Simulation summary

CsBaNbS₄ [P2₁/m]
functional: r²SCAN
K0: 15 GPa

Ca₃Al₂O₆ [R-3]
functional: r²SCAN
K0: 113 GPa

Zr₄TiN₅ [I4/m]
functional: r²SCAN
K0: 263 GPa

Ca2PN3 [Cmce]
functional: r²SCAN+U+rVV10
K0: 133 GPa